Al2O3 (amorphous, 7.2 surface OH per nm²), surface Al atom (bonded to 5 O, and to S of the adsorbate; 2.0 Å below the adsorbate-free surface's top heavy atom) beside intact adsorbed MeSH, at a coverage of 0.90/nm² by HSE06 ΔSCF on r2SCAN+rVV10 geometries (remark: its lab check passed, but had no case like this; one small patch, and a learned potential made the glass; the surface is metastable, as it has a lower form) -> core-level Al 2p3/2 binding-energy shift (relative to the substrate's own line) 0.64 eV
bare, unpassivated (10-10) AlN, surface Al atom (bonded to 3 N, and to F of the adsorbate; 0.1 Å above the adsorbate-free surface's top heavy atom) beside reacted CF2 (split into CF (on Al and N) and F (on Al)), at a coverage of 1.08/nm² by HSE06 ΔSCF on r2SCAN+rVV10 geometries (remark: its lab check passed, but had no case like this; other products may be lower) -> core-level Al 2p3/2 binding-energy shift (relative to the substrate's own line) 0.92 eV
bare, unpassivated (110) RuAl, surface Al atom (bonded to 6 Ru and 4 Al, and to 2 C and Ru of the adsorbate; 0.1 Å below the adsorbate-free surface's top heavy atom) beside reacted tricarbonyl(2,3-dimethylbutadiene)ruthenium (split into C8H10O2Ru (on Al and Ru) and CO (on Ru)), at a coverage of 1.00/nm² by PBEsol ΔSCF on r2SCAN+rVV10 geometries (remark: its lab check passed, but had no case like this; other products may be lower) -> core-level Al 2p3/2 binding-energy shift (relative to the substrate's own line) 0.61 eV
bare, unpassivated (110) NiAl, surface Al atom (bonded to 6 Ni and 2 Al, and to O of the adsorbate; 0.2 Å above the adsorbate-free surface's top heavy atom; one of 2 alike) beside intact adsorbed Ti(OMe)4, at a coverage of 1.08/nm² by r2SCAN ΔSCF on r2SCAN+rVV10 geometries (remark: its lab check passed, but had no case like this) -> core-level Al 2p3/2 binding-energy shift (relative to the substrate's own line) 0.45 eV, initial-state part of the Al 2p3/2 shift (relative to the substrate's own line) 0.46 eV, final-state (screening) part of the Al 2p3/2 shift (relative to the substrate's own line) -0.01 eV